{"compound": "K3HoAc2Se6", "space_group": "C2/m", "method": "r2SCAN+rVV10", "me* along b [m₀]": 0.49, "electron effective mass at 3° from the normal to the bc plane [m₀]": 0.55, "me* at 3° from c [m₀]": 0.68}
{"compound": "NdAl2Ge2", "space_group": "P-3m1", "method": "r2SCAN meta-GGA", "DOS at the Fermi level [per eV per atom]": 0.31}